DFT results

At the r²SCAN level, Ce3N2Te2 [C2/m] shows a computed insulating-spin bandgap of 1.34 eV. At the r2SCAN+U level, Ce3 Cl3 Nb1 O6 [P63/m] shows a computed insulating-spin bandgap of 3.43 eV.